First-principles data

According to r²SCAN ΔSCF on r²SCAN+rVV10 geometries, a surface Ge atom (bonded to 3 Ge, and to F of the adsorbate; 0.5 Å below the adsorbate-free surface's top heavy atom; one of 2 alike) beside the adsorbed product of the step WF5* → WF4* + F* (earlier: WF6 dissociates at its bond to F) on clean (100) surface of germanium with p(2×2) ordering of buckled dimers (adsorbed at an areal density of 0.78/nm²) (remark: its lab check passed, but had no case like this; a 3p hole stands in for the 3d one; the product may have lower forms) has a Ge 3d5/2 BE shift from the substrate line (initial-state part only) of 0.08 eV.
According to rev-vdW-DF2//r²SCAN+rVV10, adsorbed H$_{2}$ on clean GaN(10$\bar{1}$0) (coverage 1.01 per nm², reacted: split into H (on N) and H (on Ga), 1 H-H bond opened) (remark: not checked against measurements; other products may be lower) has a reaction energy for chemisorption from the gas, with reaction at the surface (negative = exothermic) of -1.31 eV.
According to r²SCAN+rVV10 on rescaled rev-vdW-DF2 geometries, stepped Mo(321) with one Mo atom at a depth of 4.0 Å replaced by Pd (remark: the same calculation in rev-vdW-DF2 missed its lab check on pure metals) has a Pd_Mo defect formation energy with chemical potentials from solid Pd and solid Mo of 0.91 eV.
According to r²SCAN+rVV10, zinc-blende-type ZnS alloyed with Ca at a cation fraction of 8.33% (0 GPa, Zn$_{44}$Ca$_{4}$S$_{48}$ quasirandom supercell, single configuration) (remark: not checked against measurements) has a unit-cell parameter a of 5.438 Å.
According to HSE06, S on C's site next to interstitial O in 4H-SiC (P63mc) (4H polytype, charge +1, spin 1/2, on the quasi-cubic site of C, about C1 symmetry, nucleus: S with 4 Si at 2.17 to 2.30 Å, part of the defect, 5.59 Å from the atom with the most spin) (remark: this charge is never the stable one) has a ³³S NQCC of 6.94 MHz, an electric field gradient asymmetry parameter of 0.08, a net spin within the atom's Voronoi cell of 0.001 electrons and a PAW-sphere p spin population of the atom of 0.001 electrons.
According to PBEsol on r²SCAN geometries, Pt hopping between interstitial positions in titanium diboride (P6/mmm) (remark: not checked against measurements) has an E$_{m}$ in the (001) plane of 2.37 eV, a barrier to long-range 3D migration of 3.20 eV, an energy of the true interstitial relative to the lowest-energy configuration, in which it occupies a host site of 1.90 eV and an interstitial migration energy E$_{m}$ along a path that never takes a substitutional site of 0.47 eV.
At the r²SCAN on HSE06 geometries level, Au on Si's site next to interstitial Mn in diamond cubic Si (Fd-3m) (charge 0, spin 2, about Cs symmetry, nucleus: Si with 3 Si at 2.33 to 2.38 Å, 1 Au at 2.44 Å and 1 Mn at 2.77 Å, 2.77 Å from the atom with the most spin) (remark: sensitive to the k-mesh) shows a net spin within the atom's Voronoi cell of 0.073 electrons.
According to RPBE on r²SCAN geometries, an Y atom inserted into amorphous Zr$_{41}$Si$_{11}$N$_{48}$ (optimized from starting points in the largest free-volume pockets, avg. over sites) (remark: not checked against measurements; a learned potential made the glass; an estimate, as the glass settled further at some sites) has a solution energy with respect to elemental bulk Y of -0.79 eV.
According to r2SCAN, the O vacancy in Ti$_{3}$AlC(001)/m-HfO$_{2}$(001)/Ti$_{3}$AlC(001) (N = 7.5×10¹³ cm⁻², m-HfO$_{2}$ site coordinated to 4 Hf, 6.7 Å from the electrode's outermost plane at interface 2) (remark: one site in one model) has a defect charge state with E$_{F}$ aligned to the electrode Fermi level of 0.00 e, an electron transfer to the electrode from the defect (QTAIM/Bader), number of electrons of 0.02 and a shortest distance between Hf atoms across the vacancy of 3.39 Å.
At the r2SCAN level, Nb on Au's site in AuAl2 (Fm-3m) shows a Bader charge on Nb of -1.00 e, a magnetic moment on the Nb atom of 0 μB, a relaxation volume of 5.9 Å³ and a minimum Nb-Al distance of 2.64 Å.
At the r2SCAN level, antipolar orthorhombic (Pbca) HfO2 with Si on 3.12% of the cation sites and Ti on 3.12% of the cation sites (stress-free, one quasi-random Hf30SiTiO64 cell) (remark: not checked against measurements) shows a ΔE relative to the polar Pca2_1 phase of 1.1 meV per formula unit.
At the HSEsol level, an interstitial H atom complexed with a La atom occupying a Zr lattice site in zircon-type ZrSiO$_{4}$ (most stable configuration of each charge state) (remark: the supercell may bias an open shell's anisotropy; not checked against measurements) shows a lowest diagonal component of the elastic dipole tensor in its principal axes, for charge state +2 and a Fermi level at the valence band edge (positive if it swells the crystal) of 22.8 eV, an intermediate principal value of the elastic dipole tensor (positive = expansive) for charge state +2, Fermi level at the VBM of 27.1 eV and a largest eigenvalue of the defect force-dipole tensor at charge +2, with the Fermi level at the valence band edge (positive when the defect expands the lattice) of 38.1 eV.